First-principles data

According to LDA, Co-doped Σ5 (210)[001] symmetric tilt grain boundary in fcc Cu (sitting substitutionally on Cu positions, solute excess counted as 3.5 solute atoms per nm²) (remark: the solute's site lies off the boundary plane) has a magnetic moment of the Co solute of 1.32 μB.

According to LDA, Co at a (11-21)[1-100] STGB in hcp Ru (sitting substitutionally on Ru positions, solute excess counted as 4.77 solute atoms per nm²) (remark: the functionals differ on the solute's moment) has a magnetic moment of the Co solute of 0.00 μB.